Simulation summary

[r2SCAN+rVV10] C8H12N8O5 (P-1): effective mass of holes at an angle of 17° to [111] = 6.0 mₑ, effective mass of holes at an angle of 10° to [1−1−1] = 16 mₑ, effective mass of holes at an angle of 18° to [01−1] = 22 mₑ
[r2SCAN] BaCe2AgS5 (I4/mcm): ab-plane hole mass = 27 mₑ
[r2SCAN+rVV10] ordered W0.5Mo0.5Te2 (Cmm2): mh* (∥ c) = 0.87 mₑ, mh* (∥ a) = 0.93 mₑ, mh* (∥ b) = 2.2 mₑ
[r2SCAN+rVV10] PmHICl (R3m): ab-plane hole mass = 1.0 mₑ, mh* (∥ c) = 4.4 mₑ
[r2SCAN+rVV10] C6H16Cl2CuN8O2S2 (P21/c): hole eff. mass (11° from ab-plane normal) = 5.6 mₑ, mh* (∥ b) = 11 mₑ, hole mass 11° off the a-axis = 11 mₑ
[r2SCAN+U] GdMnTeO6 (C2/c): hole mass 27° off the a-axis = 1.4 mₑ, effective mass of holes in the [101] direction = 4.7 mₑ, mh* (∥ b) = 7.2 mₑ
[r2SCAN+U] MgFe2SnO6 (R3): ab-plane hole mass = 2.5 mₑ, mh* (∥ c) = 4.1 mₑ
[r2SCAN+rVV10] NaNpSe2 (R-3m): ab-plane hole mass = 0.88 mₑ, mh* (∥ c) = 2.0 mₑ
[r2SCAN] Li6CrF12 (R-3): ab-plane hole mass = 12 mₑ, mh* (∥ c) = 8.0 mₑ
[r2SCAN+rVV10] Cd3Mn2Te5 (I-4m2): ab-plane hole mass = 1.3 mₑ, mh* (∥ c) = 1.3 mₑ
[r2SCAN] infinite-layer SrCuO2: ab-plane hole mass = 0.31 mₑ
[r2SCAN+rVV10] NpSn2Cl8 (C2/m): effective mass of holes at an angle of 26° to [101] = 1.1 mₑ, mh* (∥ b) = 2.5 mₑ, effective mass of holes at an angle of 9° to [10−1] = 12 mₑ
[r2SCAN+rVV10] C22H32N2NiO10 (P1): hole mass 16° off the a-axis = 13 mₑ, effective mass of holes at an angle of 16° to [01−1] = 24 mₑ, hole effective mass at 18° from the b axis = 40 mₑ
[r2SCAN+rVV10] ordered In0.5Ga0.5As (I-42d): ab-plane hole mass = 0.41 mₑ, mh* (∥ c) = 0.39 mₑ
[r2SCAN] Li8N2Te (I41md): ab-plane hole mass = 3.1 mₑ, mh* (∥ c) = 2.7 mₑ
[r2SCAN] Ce2AcNpO8 (Pmmm): mh* (∥ b) = 24 mₑ, mh* (∥ c) = 34 mₑ, mh* (∥ a) = 43 mₑ
[r2SCAN+rVV10] CuMoTeO6 (P-421m): ab-plane hole mass = 2.2 mₑ
[r2SCAN+rVV10] K2BiHCl6 (P1): hole mass 25° off the c-axis = 2.9 mₑ, hole effective mass at 10° from the b axis = 8.9 mₑ, hole effective mass at 9° from the normal to the bc plane = 17 mₑ
[r2SCAN+rVV10] In2USnCl8 (P-1): hole effective mass at 23° from the b axis = 9.4 mₑ, hole mass 8° off the c-axis = 20 mₑ, hole effective mass at 9° from the normal to the bc plane = 37 mₑ
[r2SCAN+rVV10] KAgSe2 (C2/c): mh* (∥ b) = 0.31 mₑ, effective mass of holes at an angle of 17° to [101] = 0.95 mₑ, effective mass of holes at an angle of 11° to [10−1] = 1.4 mₑ
[r2SCAN+U] CaIrO3-type NaCoF3: mh* (∥ a) = 7.9 mₑ, mh* (∥ c) = 8.1 mₑ
[r2SCAN+rVV10] SrPb2(BO3)2 (P-3): ab-plane hole mass = 4.5 mₑ, mh* (∥ c) = 3.4 mₑ
[r2SCAN+rVV10] Cs3Sm2TbSe6 (C2/m): mh* (∥ a) = 0.56 mₑ, mh* (∥ b) = 0.57 mₑ, effective hole mass along the ab-plane normal = 3.7 mₑ
[r2SCAN+U] MgGe4V2O12 (P1): hole effective mass at 2° from the b axis = 6.4 mₑ